First-principles data

Calculations on diffusion of the interstitial N along the coincidence interface of tetragonal MoSi2(110) with N-terminated TiN(111) (4:9 lattice match, 0.1° rotation, strains of 0.9% and 0.6% in TiN) with RPBE (remark: the same calculation in r2SCAN missed its lab check; an idealized interface) yield a segregation energy relative to the same defect in bulk MoSi2 (negative = favourable) of -2.91 eV.
Calculations on diffusion of the Si self-interstitial along the (114)[1-10] symmetric tilt grain boundary in C11b MoSi2 with RPBE (remark: not checked against measurements) yield a segregation energy relative to the same defect in bulk MoSi2 (negative = favourable) of -3.08 eV.